Calculated properties

Calculations on Rh10TiGe5 (Pm) with HSE yield a volume of 13.9 Å³/atom.